hexagonal Cs$_{3}$AuO (cesium gold oxide) (#194)
functional: r2SCAN+rVV10
elastic modulus c$_{11}$: 29.1 GPa
elastic modulus c$_{12}$: 9.8 GPa
elastic modulus c$_{13}$: 5.2 GPa
elastic modulus c$_{33}$: 31.3 GPa
elastic modulus c$_{44}$: 1.3 GPa